DFT results

Q: What does r2SCAN meta-GGA give for SnPbSe2 in Cmmm, No. 65?
A: The formation energy per atom is -0.54 eV atom⁻¹.

Task: estimate the r2SCAN meta-GGA result for a tin dopant on a silicon site (next to 1 Mo, 5 Si, 2 V and 2 W) in ordered VW0.5Mo0.5Si4 in P2/m, No. 10 (1 in every 16 substituted).
Answer: lattice parameter a 6.371 Å, unit-cell edge length b 3.202 Å, unit-cell parameter c 8.500 Å, average distance from the dopant site to its 10 nearest neighbors 2.703 Å and atomic volume change ΔΩ/Ω0 3.090 %

Task: estimate the DFT (PBEsol) result for a (100) film of In3Au (slab thickness of about 10 Å).
Answer: D(E) averaged from about 0.2 eV below to about 0.2 eV above EF 0.425 states/eV per atom

Q: What does DFT (PBEsol) give for a bismuth dopant on a tin site in Ga4SnO7 in Pmn2_1, No. 31 (1 in every 4 substituted)?
A: The computed max. energy gap near EF is 2.161 eV and the computed E_LUMO − E_HOMO is 0.000 eV.